DFT results

| Crystal | Symmetry | Theory | Result |
|---|---|---|---|
| tetragonal NbRhIrZn | I4̄m2, no. 119 | DFT-r2SCAN | highest Zn NQR frequency 0.109 MHz |
| orthorhombic Ba₂MgIn | Imm2, no. 44 | DFT-r2SCAN | highest In NQR frequency 17.6 MHz |
| monoclinic Ba₈SrAu₅ | C2/m, no. 12 | DFT-r2SCAN | highest Sr NQR frequency 0.998 MHz |
| trigonal Sc₃AuZn₂ | P3̄m1, no. 164 | DFT-r2SCAN | highest Zn NQR frequency 0.036 MHz |
| trigonal Y₃Pt₉GaB₂ | P3̄m1, no. 164 | DFT-r2SCAN | highest B NQR frequency 0.104 MHz |
| tetragonal HfRu₂IrB | P4/mmm, no. 123 | DFT-r2SCAN | highest Ru NQR frequency 13.9 MHz; zz component of the Ir electric-field-gradient tensor in its principal axis system -16.3 ×10²¹ V/m²; Ir-site field-gradient asymmetry parameter 0.00; Ir quadrupolar coupling magnitude 321 MHz; highest Ir NQR frequency 160 MHz |
| rhombohedral Mg₃GeI₈ | R3̄m, no. 166 | r2SCAN+rVV10 | highest Ge NQR frequency 0.034 MHz |
| rhombohedral SrNi₂IrGa₄ | R3̄m, no. 166 | DFT-r2SCAN | highest Ir NQR frequency 36.6 MHz |